Simulation summary

cubic Y2O3 in Ia-3, Al on Y's site next to Ge on Y's site, charge -1, on the Y site with 6 O at 2.25 to 2.33 Å and the Y site with 6 O at 2.28 Å, atom: Ge with 3 O at 1.90 to 2.04 Å, part of the defect by r²SCAN ΔSCF (remark: such values missed their lab check) → Ge 2p XPS chemical shift vs. Ge on the Y site (q = +1) -1.99 eV, initial-state term of ΔE_B(Ge 2p) (reference: Ge on the Y site, defect charge +1) -1.86 eV, final-state screening term in ΔE_B(Ge 2p) relative to Ge_Y(q = +1) -0.13 eV
pseudomorphic Si0.5Ge0.5 on Si(001), Ge atom (bonded to 3 Si at 2.40 to 2.49 Å; 2.1 Å from the defect's centre; 7.8 Å into the Si0.5Ge0.5 from the other interface) at a Si vacancy (charge -1; spin moment 1 μB; 7.7 Å into the Si0.5Ge0.5 from the interface) in a stack by PBEsol ΔSCF on HSE06 geometries (remark: atoms' shifts narrowly missed their lab check; one small model of the interface; the mean of any spin-split line) → Ge 2p core-level shift relative to the mean binding energy inside defect-free Si₀.₅Ge₀.₅ -0.76 eV